Computed values

Within r2SCAN, Ho3 O7 Ta1 in C222_1, no. 20 is found to have a maximum longitudinal piezoelectric modulus e of 0.15 C m⁻², a maximum longitudinal piezoelectric strain constant of 0.8 pC/N, a highest piezoelectric d constant for shear deformation of 3.5 pC/N, an absolute value of the hydrostatic piezoelectric charge coefficient of 0.0 pC/N, a max. longitudinal piezo voltage constant g of 4.3 mV m/N and a (k_t²)_max of 0.0 %.

Within r²SCAN+rVV10, CdZn2Se3 in Cc (at 300 K) is found to have a 3rd-order/2nd-order force ratio in percent for thermal displacements with classical statistics of 21, a four-phonon share of heat-carrying phonon scattering in per cent of 15 and an off-diagonal contribution to lattice thermal conductivity in percent of 3.